{"formula": "amorphous InGaZnO4 generated with a cooling rate of 270 K/ps", "case": "O atom (bonded to 2 In and 1 Ga; 3.27 Å from the defect) at interstitial H (charge +1; as a hydroxyl; nearest metals Zn at 2.4 Å, Zn at 2.6 Å, In at 2.7 Å, Ga at 3.0 Å and In at 3.0 Å)", "xc": "r2SCAN meta-GGA", "remark": "such values missed their lab check; a learned potential made the glass; includes a lasting rearrangement of the glass", "nuclear quadrupole coupling constant C_Q of ¹⁷O [MHz]": 4.51, "EFG tensor asymmetry": 0.29}